Calculations on a full inhibitor layer of butanethiol (bound by BuSH → C4H9S* + ½ H2) on bare Cu(100) (1.01 nm² cell, 5.9 molecules per nm²) with r2SCAN+rVV10 yield a surface work function of 2.62 eV.
Calculations on an inhibitor layer of imidazole (bound by imidazole → C3H3N2* + ½ H2) on pristine Ru(0001) (1.57 nm² cell, 0.6 molecules per nm²) with r2SCAN+rVV10 (remark: this form may be reached only by further steps) yield a surface work function of 4.86 eV.
With r2SCAN+rVV10, we obtain for an inhibitor layer of octylphosphonic acid (bound by OctPO3H2 → PC8H18O3* + ½ H2) on clean TiN(100) (1.78 nm² cell, 0.6 molecules per nm²) (remark: its electronic state is in doubt) a surface work function of 2.78 eV.
Calculations on an inhibitor layer of (dimethylamino)trimethylsilane (bound by SiMe3(NMe2) → SiC5H14N* + ½ H2) on pristine cubic TaN(100), distorted (1.54 nm² cell, 0.6 molecules per nm²) with r2SCAN+rVV10 (remark: its electronic state is in doubt) yield a surface work function of 2.90 eV.
Calculations on a full inhibitor layer of (dimethylamino)trimethylsilane (bound by SiMe3(NMe2) → SiC4H12N* + CH3*) on bare WC(0001), W termination (0.88 nm² cell, 1.1 molecules per nm²) with r2SCAN+rVV10 (remark: another form of the layer is likelier; sensitive to the site; this form may be reached only by further steps) yield a surface work function of 3.35 eV.
Calculations on an inhibitor layer of (dimethylamino)trimethylsilane (bound by SiMe3(NMe2) → SiC5H14N* + ½ H2) on bare Rh(111) (0.99 nm² cell, 1.0 molecules per nm²) with r2SCAN+rVV10 yield a surface work function of 3.90 eV.
Calculations on a full inhibitor layer of butylphosphonic acid (bound by BuPO3H2 + OH* → PC4H10O3* + H2O) on disordered RuO2 layer on Ru(0001), with 3.8 OH per nm² (a model of ruthenium's native oxide) (1.57 nm² cell, 3.8 molecules per nm²) with r2SCAN+rVV10 (remark: one patch of a glass that a learned potential made; sensitive to the site; some protons have moved) yield a surface work function of 5.07 eV.